{"formula": "tetragonal FeCo2Mg4", "sg": "I4/mmm", "case": "keeping the FeCo2Al4 lattice", "xc": "DFT-PBEsol", "lowest optical-branch frequency at the BZ center (negative for an imaginary mode) [cm^-1]": -85.20}
{"formula": "rhombohedral AgInSe2 (AISe)", "sg": "R-3m", "xc": "DFT-PBEsol", "lowest optical-branch frequency at the BZ center (negative for an imaginary mode) [cm^-1]": 49.84}
{"formula": "SnGeTe4", "sg": "P-42c", "xc": "PET-OMat-S (machine-learned potential)", "lowest optical-branch frequency at the BZ center (negative for an imaginary mode) [cm^-1]": 29.22}
{"formula": "rhombohedral BaBi2S4", "sg": "R-3m", "xc": "DFT (LDA)", "lowest optical-branch frequency at the BZ center (negative for an imaginary mode) [cm^-1]": 34.66}
{"formula": "rhombohedral In3Ga2P4Sb", "sg": "R3m", "case": "(0001) in-plane biaxial strain of +1.6%, no out-of-plane cell relaxation", "xc": "PET-OMAD-S (machine-learned potential)", "lowest optical-branch frequency at the BZ center (negative for an imaginary mode) [cm^-1]": 30.87}
{"formula": "trigonal In5AlN3As3", "sg": "P3m1", "xc": "PET-OMat-S (machine-learned potential)", "lowest optical-branch frequency at the BZ center (negative for an imaginary mode) [cm^-1]": 26.93}
{"formula": "TiTaMnNi", "sg": "F-43m", "case": "+1% biaxial strain in the (001) plane, other dimensions held", "xc": "DFT-PBEsol", "lowest optical-branch frequency at the BZ center (negative for an imaginary mode) [cm^-1]": 165.7}
{"formula": "tetragonal CuTaGe", "sg": "I4/mmm", "xc": "PET-OMat-S (machine-learned potential)", "lowest optical-branch frequency at the BZ center (negative for an imaginary mode) [cm^-1]": 76.04}
{"formula": "orthorhombic BaSrAl4S4Se4", "sg": "C222", "case": "at 4 gigapascals", "xc": "DFT-PBEsol", "lowest optical-branch frequency at the BZ center (negative for an imaginary mode) [cm^-1]": 27.21, "orientationally averaged electronic relative permittivity ε_r,∞": 5.561, "n_avg (long-wavelength limit, mean over directions)": 2.358}
{"formula": "V4GaPb", "sg": "P4/mmm", "xc": "DFT-PBEsol", "lowest optical-branch frequency at the BZ center (negative for an imaginary mode) [cm^-1]": 97.54}
{"formula": "rhombohedral ordered CdS0.6Te0.4", "sg": "R3m", "xc": "Stillinger-Weber (force field)", "lowest optical-branch frequency at the BZ center (negative for an imaginary mode) [cm^-1]": 38.70}
{"formula": "Ti6Ge2Si", "sg": "P-62m", "xc": "DFT-PBEsol", "lowest optical-branch frequency at the BZ center (negative for an imaginary mode) [cm^-1]": 135.0, "ab-plane electron-phonon resistivity at 300 K [micro-ohm cm]": 69.37, "phonon resistivity ρ_ph parallel to c at T = 300 K [micro-ohm cm]": 13.15, "dimensionless electron–phonon coupling λ_el-ph": 0.169, "electronic MFP λ_e (T = 300 K) [nm]": 8.173}
{"formula": "Ta2NbNi", "sg": "P4/mmm", "xc": "MACE-MPA-0 (machine-learned potential)", "lowest optical-branch frequency at the BZ center (negative for an imaginary mode) [cm^-1]": 81.60}
{"formula": "tetragonal Sc2TiAlC", "sg": "P4/mmm", "xc": "DFT-PBEsol", "lowest optical-branch frequency at the BZ center (negative for an imaginary mode) [cm^-1]": 189.6, "ab-plane electron-phonon resistivity at 300 K [micro-ohm cm]": 34.14, "phonon resistivity ρ_ph parallel to c at T = 300 K [micro-ohm cm]": 25.90, "dimensionless electron–phonon coupling λ_el-ph": 0.224, "electronic MFP λ_e (T = 300 K) [nm]": 7.085}
{"formula": "rhombohedral In7PAs6", "sg": "R3m", "xc": "CHGNet 0.3.0 (machine-learned potential)", "lowest optical-branch frequency at the BZ center (negative for an imaginary mode) [cm^-1]": 10.14}
{"formula": "tetragonal ordered Sn0.5Ge0.5P", "sg": "I-42d", "xc": "PET-OMAD-S (machine-learned potential)", "lowest optical-branch frequency at the BZ center (negative for an imaginary mode) [cm^-1]": 42.82}